Calculated properties

According to PBEsol+D3, seleninyl difluoride (SeOF2) (P21/m) (remark: doubtful: it relaxed to a cell whose proportions differ from the given one's by over 8%) has a lowest ω_opt(Γ) (< 0 if imaginary) of 69.40 cm-1.
According to r²SCAN+D3(BJ)-ATM, AlLaPtSi2 (I4mm) has an enthalpy of formation of -0.89 eV per atom.
At the DFT-PBEsol level, KCdSbCl6 (P312) shows an atomic volume of 30.5 Å^3/atom.
At the SevenNet-0 (machine-learned potential) level, Ag2InO4 (I41/a) (remark: without LO-TO splitting) shows a highest phonon wavenumber at q = 0 (without LO–TO splitting) of 545 cm-1.